1. PdNiGe₂ (Pmn2₁), +1% strain applied along the [001] axis: MACE-MPA-0 (machine-learned potential) volume 15.2 Å³/atom
2. Al4Sb3P (P-43m), on the lattice of Ga4Sb3P: MACE-MPA-0 (machine-learned potential) polycrystalline P-wave velocity 4.986 km s⁻¹, aggregate shear-wave velocity V_S 2.737 km s⁻¹, Debye temperature Θ_D from the average sound velocity 301.8 K
3. Mo6TiPt (Pm-3): PET-OMAD-S (machine-learned potential) bulk modulus B_0 244 GPa
4. AgInSn (Cm), under biaxial strain of -2% in the (010) plane: PBE a-axis lattice constant 10.89 angstrom, b-axis length 4.358 angstrom, unit-cell edge length c 3.066 angstrom, crystal density 8.060 g/cm^3, strain perpendicular to the (010) plane 2.452 %